Calculated properties

compound  system  method  closest Rh···Rh contact within the cluster [angstrom]  nearest-neighbor distance to a surface O atom [angstrom]  qB(cluster) [e]  cluster-projected net spin moment, Hirshfeld scheme [μB]  E_adh (vs. isolated cluster at its as-adsorbed geometry, positive if bound) [eV]
2-atom Rh cluster on the hydroxylated m-HfO2 (-111) surface, with terminal and bridging OH coverages of 2.3 and 2.3 nm⁻²  most stable flat-lying geometry  r²SCAN+rVV10  2.71  2.08  0.17  1.8  4.30